First-principles data

Pt (Fm-3m), free-standing 0.74 nm diameter [110] nanowire, 8 atoms per repeat
functional: DFT-PBEsol
remark: not checked against measurements
excess energy over the bulk crystal (0 K): 1.163 eV/atom
excess energy per nominal surface area (0 K): 2.30 J/m²